DFT (r2SCAN) predicts that ZrTi2In (P4/mmm) has an average spin moment per Ti atom including induced moments of 1.62 Bohr magnetons.

r²SCAN + spin-orbit coupling predicts that CdPtCl6 (P-31c) has a magnitude of the valence-band spin splitting of 0.00 meV, an α (VB spin splitting) of 0.00 eV Å, a conduction-band spin splitting of 0.00 meV and a conduction band spin splitting parameter α_c of 0.00 eV Å.